DFT results

[r2SCAN+SOC] Ag₄Sc₅Si (P4/mmm): V/N = 20 A^3/atom
[TM] ordered Ta₀.₅Nb₀.₅Ir₃ (P6̄m2), (0001) biaxial strain, ε∥ = +4.5%, ε⊥ = 0: density of electronic states g(E) within roughly 0.2 eV on either side of the Fermi level = 0.430 states/eV per atom, strain-induced change in total energy = 135.2 meV atom⁻¹, mean in-plane stress σ∥ (positive = tensile) = 29.02 GPa
[HSE06] AlB4N5 (I-4m2): lattice parameter along the a axis = 2.635 Å, c lattice constant = 19.10 Å, ρ_calc = 3.512 g cm⁻³, average nearest-neighbor distance ⟨dNN⟩ = 1.607 Å, shortest center-to-vertex distance in the N coordination polyhedron = 1.583 Å, longest N bond length in the first coordination shell = 1.591 Å
[rev-vdW-DF2] SSeSn (P6₃mc): V/N = 25 A^3/atom
[PBEsol] Ir₈Mo (I4/mmm) (remark: without LO-TO splitting): ω_max(Γ) = 226 1/cm
[HSE06] CsAgAu2Se2 (C2/m): shortest center-to-vertex distance in the Ag coordination polyhedron = 2.529 Å, longest Ag bond length in the first coordination shell = 2.529 Å
[HISS] Mn2FePtNi8 (Cm), +1.6% biaxial strain in the (100) plane, other dimensions held: net magnetic moment μ = 1.4 μ_B/atom
[LDA] Mo₅V₂ (C2/m): density of electronic states g(E) within roughly 0.2 eV on either side of the Fermi level = 0.577 states/eV per atom
[HSE06+D3] Al₂Ca₂Te₅ (P3̄m1), (0001) in-plane biaxial strain of +1.6%: computed band gap Eg = 0.9 eV
[HSE06] Ag₂Ir₅ (I4/mmm), in the unit cell of Ag₂Cu₅: computed band gap Eg = 0.0 eV
[LDA] In₃Pd₄SbSn₂ (P3m1) (remark: doubtful: it includes the strain energy of another functional's geometry): formation energy = -0.4 eV atom⁻¹
[PBEsol] C₈H₅NiS₅ (P2₁), at p = 1.5 GPa: net magnetic moment μ = 0.1 μ_B/atom